P1 Sn1 Te2 Y4 [Cmmm, no. 65], P2/m order with 62% unlike pairs / HSEsol (remark: doubtful: it includes the strain energy of another functional's geometry) / ΔE relative to the P2/m ordered structure (46% unlike pairs): 53.54 meV per atom
potassium tin hafnium selenide (K$_{2}$SnHfSe$_{4}$) [P-1, no. 2] / PBEsol / ΔE relative to the P2/m ordered structure (46% unlike pairs): 133.9 meV per atom
Sr2HfZrP4 [Imma] / GAM (remark: doubtful: it includes the strain energy of another functional's geometry) / ΔE relative to the P2/m ordered structure (46% unlike pairs): 162.8 meV per atom